Simulation summary

| compound | system | theory | remark | result |
|---|---|---|---|---|
| rock salt ZnO with uncompensated vacancies on 2.08% of the O sites | stress-free, Zn48O47 cell | DFT (LDA) | the same calculation in r2SCAN+rVV10 missed its lab check | energy relative to the wurtzite phase 226.0 meV per formula unit |
| amorphous In-Ga-Zn oxide (In:Ga:Zn = 5:1:3) | O atom (neighbours Ga at 1.83 Å (which has 4 O), In at 2.03 Å (5 O), In at 2.15 Å (6 O)), defect-free, quenched sample 3, 1 eV broadening, energy scale calibrated to ZnO's measured peak | r2SCAN with a full core hole | not checked against measurements; a learned potential made the glass | peak cross-section of the O K-edge absorption (1st of 3 peaks) 0.85 Mb; peak cross-section of the O K-edge absorption (2nd of 3 peaks) 0.52 Mb; peak cross-section of the O K-edge absorption (3rd of 3 peaks) 0.39 Mb |